First-principles data

- surface-fluorinated bixbyite In2O3(111) (F coverage: 3.4 atoms/nm²), reaction In* + 3 F* + Sn(acac)2(g) → In vacancy + InF2(acac)(g) + SnF(acac)(g) at a top In atom (originally bonded to 3 O and 3 F), A = 1.78 nm² per surface cell: RPBE//r2SCAN+rVV10 (remark: r2SCAN+rVV10 missed its lab check on which materials etch) energy of the overall reaction per atom removed 2.69 eV
- am-HfO2 with 6.7 F per nm² of surface, reaction Hf* + 4 F* + HCl(g) → Hf vacancy + HfF3Cl(g) + HF(g) at a top Hf atom (originally bonded to 5 F and 1 O), A = 1.19 nm² per surface cell: rev-vdW-DF2//r2SCAN+rVV10 (remark: r2SCAN+rVV10 missed its lab check on which materials etch; one patch of a glass that a learned potential made; the surface is metastable, as it has a lower form) energy of the overall reaction per atom removed 3.61 eV
- ZrF4 in its bulk form (space group C2/c), etch reaction ZrF4(s) + H2(g) → ZrHF3(g) + HF(g): RPBE//r2SCAN+rVV10 (remark: only r2SCAN+rVV10 has a lab check's verdict) energy of the overall reaction per atom removed 2.48 eV
- (01-12) face of α-AlF3 after addition of one AlF3 formula unit, reaction Al* + 3 F* + 2 HI(g) → AlFI2(g) + 2 HF(g) at the added Al atom (originally bonded to 5 F), A = 1.92 nm² per surface cell: RPBE//r2SCAN+rVV10 (remark: r2SCAN+rVV10 missed its lab check on which materials etch) energy of the overall reaction per atom removed 2.37 eV